Crystal; System; Theory; Remark; Result
polar orthorhombic (Pca21) HfO2 with Te on 12.5% of the cation sites; stress-free, one quasi-random Hf28Te4O64 cell, uniform polarization reversal through the tetragonal structure; r2SCAN+rVV10; the tetragonal structure is distorted; "transition-state cell volume normalized per cation site 34.40 Å3; theoretical electronic band gap (at the transition state) 3.59 eV"
one K atom on free-standing monolayer 1T-PtSe2 with one Pt vacancy; at the transition state for passing through; r2SCAN+rVV10; the highest hop lies on one face, not in the crossing; "z − z_mid, with z_mid the mid-plane of the sheet -2.67 angstrom; Bader charge on the K atom 0.87 e; Hirshfeld magnetic moment of K 0.01 μ_B; total magnetisation 1 μ_B; shortest K-Se distance 3.38 angstrom; shortest K-Pt distance 3.40 angstrom"